DFT results

At the LDA level, charge-compensated wurtzite Ga0.75Sc0.25N with 2.08% of the cation sites and 2.08% of the N sites vacant (zero pressure, one Ga35Sc12N47 SQS, single-domain state) (remark: not checked against measurements) shows a 33 component of the piezoelectric stress tensor e of 1.45 C/m², a 31 component of the piezoelectric stress tensor e of -0.41 C/m², a 15 component of the piezoelectric stress tensor e of -0.28 C/m² and an effective e31 of a clamped film of -1.03 C/m².
At the RPBE ΔSCF on r²SCAN+rVV10 geometries level, a Ni atom (bonded to 8 C) of intact adsorbed NiCp2 on bare NiSi(010), in the setting Pnma, whose b is the shortest axis (coverage 0.89 per nm²) (remark: its lab check passed, but had no case like this; the thin slab distorts; the surface is metastable, as it has a lower form; partly dissociated, with a bond stretched by over 18%; its calibration, in a metal, may not carry over; a charge-transfer final state, so the main line may lie higher; less sure for a transition metal in a compound) shows a Ni 2p3/2 BE (vs. EF, one-point calibration to experiment) of 853.23 eV.
At the rev-vdW-DF2 level, the surface reaction MoO(ads) → Mo(ads) + O(ads) on Mo(321) (remark: this method puts whole depositions too far uphill) shows a reaction energy E_rxn, non-interacting separate adsorbates of 0.19 eV.
According to r²SCAN + T-matrix and Boltzmann transport, Ca on Al's site in wurtzite AlN (P63mc) (charge -1, no free-carrier scattering, 1e20 defects/cm³, averaged over directions) (remark: this method missed its lab check on dopants that give free carriers; the defect's scattering is probably a little low) has a lattice thermal conductivity κL at 300 K for a boundary mean free path of 20 nm of 29.1 W/(m K), a lattice thermal conductivity κL at 300 K for a boundary mean free path of 100 nm of 60.7 W/(m K) and a lattice thermal conductivity κL at 300 K for a boundary mean free path of 1000 nm of 100 W/(m K).
At the r2SCAN level, a Zn atom (bonded to 4 O; 3.60 Å from the defect) at an O vacancy holding one H (charge +1; as H on metal; the missing O was bonded to 1 In and 3 Zn; nearest metals Zn at 1.9 Å, In at 1.9 Å, Zn at 2.0 Å, Zn at 3.1 Å and Zn at 3.2 Å) in low-density amorphous InGaZnO4 (4.75 g/cm³) (remark: not checked against measurements; a learned potential made the glass; without the cell's charged background, about 0.2 eV higher per unit of positive charge; with the core hole its sign may differ) shows a Zn 1s binding energy shift without final-state effects, relative to the Zn average in the defect-free film of -0.18 eV and a Zn 1s binding energy shift in the initial-state approximation, relative to the same atom without the defect of -0.04 eV.
At the ωB97M-V//ωB97X-D3(BJ) level, the gas-phase dissociation FeCpH(CO)2⁻ → FeH(CO)2⁻ + Cp (remark: not checked against measurements; the double hybrid and the other functionals disagree; spin-contaminated) shows an energy of dissociation at 0 K of 2.59 eV.
According to harmonic transition-state theory on RPBE//rev-vdW-DF2, the reaction Co(iPr-amd)* + H* → Co* + HiPr-amd* on Co(0001) (HiPr-amd: N,N'-diisopropylacetamidine, iPr-amd: N,N'-diisopropylacetamidinate) (remark: the saddle is only one stage's, and another may be higher; DFT didn't follow the whole path) has a log₁₀(k1/s⁻¹), forward step, per site with θ = 1 for each adsorbed reactant, T = 200 °C of -5.3, a log₁₀(k1/s⁻¹), forward step, per site with θ = 1 for each adsorbed reactant, T = 300 °C of -2.0, a log₁₀(k1/s⁻¹), forward step, per site with θ = 1 for each adsorbed reactant, T = 400 °C of 0.3 and a log₁₀(k_−1/s⁻¹), reverse step, per site with θ = 1 for each reacting adsorbate, T = 300 °C of 5.9.
At the r2SCAN level, an O atom (bonded to 3 In; 3.25 Å from the defect) at interstitial H (charge -1; as H on metal; nearest metals In at 1.8 Å, Ga at 1.8 Å, In at 3.1 Å, Ga at 3.1 Å and In at 3.4 Å) in amorphous In-Ga-Zn oxide (In:Ga:Zn = 3:1:1) (remark: not checked against measurements; a learned potential made the glass; usually not the lowest form at this charge; without the cell's charged background, about 0.2 eV higher per unit of positive charge; with the core hole its sign may differ) shows an O 1s binding energy shift without final-state effects, relative to the O average in the defect-free film of -0.44 eV and an O 1s binding energy shift in the initial-state approximation, relative to the same atom without the defect of -0.05 eV.
According to ωB97M(2)//PBE0-D3(BJ), the gas-phase reaction vtms → Si(CH3)3 + CH2CH (vtms: vinyltrimethylsilane, SiC5H12) (remark: not checked against measurements) has a heat of reaction, ΔH, at 298 K of 426.2 kJ mol⁻¹.
At the HISS level, a Mn-for-Hf substitution (MnHf) in monoclinic HfO2 (total spin moment of 5 μB in the +2 charge state and 4 μB in the +1 charge state) (remark: the spin is unsure; such values missed their lab check) shows a relaxation energy in charge state +2, from the equilibrium geometry of charge state +1 of 1.25 eV, a Huang–Rhys factor in charge state +2, starting from the geometry of charge state +1 of 40, an effective phonon energy ħΩ in charge state +2, along the +2/+1 configuration coordinate of 26 meV, a relaxation energy in charge state +1, from the equilibrium geometry of charge state +2 of 1.24 eV, a Huang–Rhys factor in charge state +1, starting from the geometry of charge state +2 of 40 and an effective phonon energy ħΩ in charge state +1, along the +2/+1 configuration coordinate of 26 meV.
At the HSE06 on r²SCAN geometries level, an O atom (neighbours Ga at 1.79 Å (which has 4 O), Ga at 1.80 Å (4 O); 2.17 Å from the defect) at an O vacancy holding one H (charge +1; as H on metal; the missing O was bonded to 2 In and 1 Ga; nearest metals In at 1.9 Å, In at 2.1 Å, Ga at 2.6 Å, Ga at 3.1 Å and Ga at 3.3 Å) in amorphous In-Ga-O with In:Ga = 2:1 (remark: such values missed their lab check; a learned potential made the glass; the sign means little, as η is near 1) shows a NQCC C_Q for ¹⁷O of -4.90 MHz and a quadrupolar asymmetry parameter ηQ of 0.97.
At the CCSD(T)//ωB97X-D3(BJ) level, the dissociative (e,2e) ionization of gas-phase Cd(OH)2 to OH⁺ and neutral Cd(OH) (remark: not checked against measurements) shows a thermochemical threshold Eth(0 K) of 16.45 eV.
According to harmonic transition-state theory on RPBE//rev-vdW-DF2, H atom transfer from adsorbed PH3 to the Al-terminated θ-CuAl2(001) surface, leaving PH2* has a lg(k_fwd/s⁻¹) at 200 °C of 6.9, a lg(k_fwd/s⁻¹) at 300 °C of 7.9, a lg(k_fwd/s⁻¹) at 400 °C of 8.5, a log₁₀(k_−1/s⁻¹), reverse step, per site with θ = 1 for each reacting adsorbate, T = 300 °C of 4.6 and a log10 γ at 300 °C, γ = reaction probability per gas-surface collision of -6.2.
At the RPBE//rev-vdW-DF2 level, the reaction CH3I* → CH3* + I* on Si-terminated TiSi(210) (axes b < c < a) (remark: not checked against measurements) shows a reaction energy E_rxn, non-interacting separate adsorbates of -0.53 eV.
According to LDA, polar Pca2₁ ZrO2 with cation-site fractions of 12.5% Gd and 12.5% Nb (zero stress, single Zr24Gd4Nb4O64 SQS cell, homogeneous polarization switching with polar and spacer layers interchanged) (remark: not checked against measurements) has a switching barrier Eb of 22.3 meV per formula unit, an end-point energy difference of the switching path (final minus initial) at fixed dopant arrangement of -6.7 meV per formula unit and a spontaneous polarisation along c, taken as half the switched charge of 55.2 μC/cm².
At the detailed balance with unit sticking on r²SCAN+rVV10//rev-vdW-DF2 level, Ir(hfac)(CO)2 adsorbed on Ir(111) (hfac: hexafluoroacetylacetonate) (remark: the same calculation in rev-vdW-DF2 missed its lab check on binding energies) shows a log10 of the desorption rate constant in s⁻¹ at 200 °C of -18.9, a log10 of the desorption rate constant in s⁻¹ at 300 °C of -12.2 and a log10 of the desorption rate constant in s⁻¹ at 400 °C of -7.5.
At the HSE06 on r²SCAN geometries level, a Zn atom (neighbours O at 1.90, 1.97 and 2.02 Å; H at 1.72 Å; nearest metal Zn at 2.75 Å; 1.72 Å from the defect) at an O vacancy holding one H (charge -1; as H on metal; the missing O was bonded to 1 In and 2 Zn; nearest metals Zn at 1.8 Å, Zn at 2.0 Å, In at 2.2 Å, In at 3.2 Å and Zn at 3.3 Å) in amorphous In-Zn-O with In:Zn = 1:2 (remark: such values missed their lab check; a learned potential made the glass; it may ionize in a larger cell; metals trap two of the electrons, and in HSE06 such forms are almost never as stable as charge +1) shows a ⁶⁷Zn quadrupolar coupling constant C_Q of 11.4 MHz and a quadrupolar asymmetry parameter ηQ of 0.39.
At the HISS level, W substituting for Ga, with H added, near the a-Al2O3/a-InGa3Zn2O8 interface (0.6 angstroms inside the InGa3Zn2O8 (amorphous) from interface 1) (remark: one site in one model; includes a wider rearrangement of the stack; the passivant doesn't stay bonded at the defect; an unsure charge correction; not checked against measurements) shows a passivation reaction energy referenced to H2 molecules, with the Fermi level at mid-gap of amorphous InGa3Zn2O8 (negative = exothermic) of -3.97 eV.
According to RPBE on r²SCAN geometries, an extra Mo atom in amorphous Ni50Ta50 (relaxed from the largest voids, mean over sites) (remark: not checked against measurements; a learned potential made the glass) has a solution energy relative to bulk Mo of 0.80 eV and an E_sol at the TS of the minimum-barrier hop (vs. bulk Mo) of 2.11 eV.
At the r²SCAN+rVV10 level, Mo(NtBu)2(NMe2)2 adsorbed on bare Cu(111) (0.67 intact molecules per nm²) (remark: this method missed its lab check) shows a binding energy to the surface (negative if bound) of -1.97 eV.
At the LAK on r²SCAN geometries level, a Zn atom (neighbours O at 1.92, 2.04, 2.05 and 2.07 Å; nearest metal Zn at 2.84 Å; 3.98 Å from the defect) at an O vacancy (charge +1; the missing O was bonded to 1 Ga and 2 Zn; nearest metals Zn at 1.7 Å, Zn at 1.8 Å, Ga at 2.5 Å, Zn at 2.7 Å and Zn at 2.8 Å) in amorphous Ga-Zn-O with Ga:Zn = 1:5 (remark: not checked against measurements; a learned potential made the glass; the isotropic part lacks core polarization; this form is never the stable one in HSE06) shows an a_iso(⁶⁷Zn) of 8.1 MHz, a principal ⁶⁷Zn HFCC (smallest in magnitude) of 7.7 MHz, a ⁶⁷Zn HFC tensor principal value of intermediate magnitude of 8.1 MHz and a principal ⁶⁷Zn HFCC (largest in magnitude) of 8.5 MHz.
At the r²SCAN+rVV10 level, a vacuum-separated Hf0.5Zr0.5O2 (-101) slab containing 8 cation layers and constructed from the monoclinic structure (space group P21/c) (Hf and Zr ordered on alternating planes, unpassivated) (remark: not checked against measurements; the k-mesh can miss a band edge) shows a mean IE of the two faces of 6.75 eV, an electron affinity referenced to the mean vacuum level of the two surfaces of 2.15 eV and a calculated VBM–CBM gap (counting any surface states) of 4.60 eV.
According to PBEsol on r²SCAN geometries, Al-for-Ru substitution in amorphous Ru80P20 (site average) (remark: not checked against measurements; a learned potential made the glass) has a substitution energy relative to bulk Al and bulk Ru of -1.20 eV.
According to RPBE + defect scattering theory, HfSi2 (Cmcm) (remark: not checked against measurements) has an off-stoichiometry residual resistivity coefficient per at.% Si excess, for Si-rich material with V_Hf vacancies at low defect concentration of 51.1 μΩ-cm.
At the rev-vdW-DF2//r²SCAN+rVV10 level, the reaction Si(nPr)(OMe)3 → C6H15O3Si* + H* (by C-H scission; Si(nPr)(OMe)3 = trimethoxy(propyl)silane) on clean W(110) (1.13 nm² supercell) (remark: r2SCAN+rVV10 missed its lab check on barriers; the adsorbed molecule has a nearly broken bond) shows an Ea from the adsorbed state of 0.49 eV.
According to HSE06, a pair made of H in an interstitial position and substitutional Au (H_i–Au_Si) in c-Si (total spin moment of 1 μB in the +1 charge state and 2 μB in the 0 charge state) (remark: the spin is unsure; such values missed their lab check) has a relaxation energy in charge state +1, from the equilibrium geometry of charge state 0 of 0.09 eV, a Huang–Rhys factor in charge state +1, starting from the geometry of charge state 0 of 4.2, an effective phonon energy ħΩ in charge state +1, along the +1/0 configuration coordinate of 21 meV, a relaxation energy in charge state 0, from the equilibrium geometry of charge state +1 of 0.10 eV, a Huang–Rhys factor in charge state 0, starting from the geometry of charge state +1 of 4.5 and an effective phonon energy ħΩ in charge state 0, along the +1/0 configuration coordinate of 21 meV.
According to ωB97M-V//ωB97X-D3(BJ), the gas-phase dissociation Ru(C4H6)(CO)⁺ → Ru(C4H6) + CO⁺ (ligand: butadiene) (remark: not checked against measurements) has an energy of dissociation at 0 K of 9.37 eV.
At the PBEsol on HSE06 geometries level, a pair made of a P-for-Si substitution and a P-for-Si substitution (PSi–PSi) in β-Si3N4 (charge -1, spin 1/2, about C1 symmetry, nucleus: P with 4 N at 1.54 to 1.70 Å, part of the defect, 4.57 Å from the atom with the most spin) (remark: this charge is never the stable one) shows a Voronoi atomic spin population ρ of 0.000 electrons.
According to PBE0-D3(BJ)//ωB97X-D3(BJ), gaseous Zr(SH)4 (name: tetrakis(sulfanyl)zirconium) (remark: not checked against measurements) has a vertical IE of 9.47 eV, an adiabatic ionisation energy of 8.89 eV, a vertical electron affinity EA_v of 1.07 eV, an adiabatic EA of 1.63 eV and a VDE (anion) of 1.95 eV.
At the ωB97X-D3(BJ) level, gaseous Ni(EtCp)(OH)⁻ (doublet, anion of: (ethylcyclopentadienyl)(hydroxo)nickel) shows a zero-point vibrational energy (ZPVE) of 4.107 eV.
At the HSE06 + transition-state theory with a kT/h prefactor level, an O vacancy near the interface of amorphous HfO2 on amorphous InGa3Zn2O8 (1.7 Å into the amorphous InGa3Zn2O8 from interface 2, total charge +2, reaction: H in the O vacancy + H on a nearby anion → the vacancy + H2) (remark: one path at one site in one model; not checked against measurements) shows a log10 of the ZPE-corrected forward rate constant in s⁻¹ at 125 °C of 5.9, a log10 of the ZPE-corrected forward rate constant in s⁻¹ at 400 °C of 9.0, a base-10 logarithm of the reverse rate constant (s⁻¹) including zero-point energy at 125 °C of 8.0 and a base-10 logarithm of the reverse rate constant (s⁻¹) including zero-point energy at 400 °C of 10.3.
At the PBEsol ΔSCF on r²SCAN+rVV10 geometries level, a surface Al atom (bonded to 2 F and O, and to F of the adsorbate; 0.1 Å above the adsorbate-free surface's top heavy atom) beside reacted SiF4 (split into F3Si (on Al, F and O) and F (on Al)) on amorphous Al2O3 with 7.2 F per nm² (coverage 0.90 per nm²) (remark: its lab check passed, but had no case like this; one small patch, and a learned potential made the glass; the surface is metastable, as it has a lower form; its calibration, in a metal, may not carry over; other products may be lower) shows an Al 2p3/2 BE (vs. E_vac of the adsorbate-free surface, one-point calibration to experiment) of 80.84 eV.